| Compound | Symmetry | Theory | Remark | Result |
|---|---|---|---|---|
| Hf3Ge3N8 | R-3m | PBE0 | - | calculated lowest direct bandgap 3.440 eV |
| Mg3ZnS2SeTe | Pm | AM05 | doubtful: it includes the strain energy of another functional's geometry | ΔE_mix vs. Pm Zn4S2SeTe and Pm Mg4S2SeTe -18.98 meV/atom |
| Cu2ZnSiO4 | I-4 | DFT (r2SCAN) | - | volume per atom 11.1 Å^3/atom |
| ordered Hg0.5Cd0.5S | Cm | DFT (PBEsol) | - | volume per atom 25.0 Å^3/atom |